Simulation summary

Q: What does MACE-MPA-0+D3(BJ) (machine-learned potential) give for the trigonal FeMgRb2H6(11-20) surface in P-3m1 (6.0 Å thick layer)?
A: The surface energy is 0.45 J/m².

Task: estimate the PET-OMAD-S (machine-learned potential) result for the monoclinic InZnZr4(100) surface in C2/m (14.6 Å thick layer).
Answer: surface energy 2.01 J/m²

Q: What does PBEsol give for the orthorhombic Al2GaPdRh2Hf3(010) surface in Amm2 (12.4 Å thick layer)?
A: The surface energy is 2.39 J/m².

Q: What does r2SCAN give for the orthorhombic AlInBSb3(010) surface in Imm2 (4.2 Å thick layer)?
A: The surface energy is 0.44 J/m².

Task: estimate the PBEsol result for the rhombohedral ZnNiIrSr(11-20) surface in R3m (8.4 Å thick layer).
Answer: surface energy 1.47 J/m²

Q: What does GAM give for the orthorhombic Tl4CsI5(100) surface in Immm (9.9 Å thick layer) (remark: doubtful: it includes the strain energy of another functional's geometry)?
A: The surface energy is 0.13 J/m².

Q: What does EAM (force field) give for the tetragonal Ag5Au4(110) surface in I4/mmm (18.3 Å thick layer)?
A: The surface energy is 1.22 J/m².

Task: estimate the PET-OMat-S (machine-learned potential) result for the tetragonal CaCs2Cl2I2(100) surface in I4/mmm (8.1 Å thick layer).
Answer: surface energy 0.16 J/m²

Task: estimate the HSE06 result for the (100) surface of CsTaSBr4 in C2 (5.6 Å film) (remark: doubtful: it includes the strain energy of another functional's geometry).
Answer: surface energy 0.00 J/m²

Q: What does PBEsol give for the (11-20) surface of In2Ga3PSb4 in R3m (8.7 Å film)?
A: The surface energy is 0.39 J/m².

Task: estimate the PET-OMat-S (machine-learned potential) result for the orthorhombic PtCaAs(110) surface in Pmc2_1 (3.9 Å thick layer).
Answer: surface energy 0.66 J/m²

Task: estimate the r2SCAN+rVV10 result for the (100) surface plane of tetragonal dinickel silicide (Ni2Si) in P4/nmm (8.5 Å thick layer).
Answer: surface energy 2.30 J/m²

Task: estimate the r2SCAN result for the tetragonal VZr3HfN5(110) surface in I4mm (6.7 Å thick layer) (remark: not the ground state).
Answer: surface energy 1.62 J/m²

Task: estimate the rev-vdW-DF2 result for the tetragonal Sn2La4O(100) surface in I4/mmm (12.1 Å thick layer) (remark: doubtful: it includes the strain energy of another functional's geometry).
Answer: surface energy 0.98 J/m²

Q: What does r2SCAN give for the hexagonal Cu2LaMg(10-10) surface in P6_3/mmc (4.0 Å thick layer)?
A: The surface energy is 1.29 J/m².

Q: What does r2SCAN+SOC give for the tetragonal Ta2TiGe2(100) surface in P4/mbm (10.1 Å thick layer) (remark: doubtful: it includes the strain energy of another functional's geometry)?
A: The surface energy is 2.53 J/m².

Q: What does SevenNet-l3i5+D3(BJ) (machine-learned potential) give for the orthorhombic Ta3O7F(010) surface in Cmmm (10.7 Å thick layer)?
A: The surface energy is 1.36 J/m².

Q: What does r2SCAN+D3(BJ)-ATM give for the (11-20) surface of Ca2LaBiO6 in R-3 (12.0 Å film)?
A: The surface energy is 1.09 J/m².

Task: estimate the optB88-vdW result for the orthorhombic PdNbSi(110) surface in Pnma (9.7 Å thick layer) (remark: doubtful: it includes the strain energy of another functional's geometry).
Answer: surface energy 2.34 J/m²

Task: estimate the HSE06 result for the (100) surface plane of tetragonal gallium antimonide (GaSb) in I-4m2 (5.5 Å thick layer) (remark: doubtful: it includes the strain energy of another functional's geometry).
Answer: surface energy 0.21 J/m²

Q: What does r2SCAN give for the trigonal Pt2Co3Rh(10-10) surface in P-3m1 (9.2 Å thick layer)?
A: The surface energy is 2.02 J/m².

Task: estimate the PBEsol result for the (001) surface of Mn2Ge in I4/mmm (6.1 Å film).
Answer: surface energy 1.07 J/m²

Task: estimate the r2SCAN+SOC result for the monoclinic HgCd4SeTe4(010) surface in Cm (9.1 Å thick layer) (remark: doubtful: it includes the strain energy of another functional's geometry).
Answer: surface energy 0.25 J/m²

Task: estimate the MACE-MPA-0 (machine-learned potential) result for the orthorhombic Zn2NiSc3(010) surface in Cmmm (13.7 Å thick layer).
Answer: surface energy 1.21 J/m²